Simulation summary

Formula, Space group, Functional, Result
BeAlTiO₃(BO₃), R3, r2SCAN+U, ρ 3.70 g cm⁻³; signed distance to the hull of all other phases (positive above) 92 meV/atom
CsInO2, Pbca, r2SCAN+rVV10, ρ 5.63 g cm⁻³; signed distance to the hull of all other phases (positive above) 16 meV/atom; atomization energy per atom 4.01 eV per atom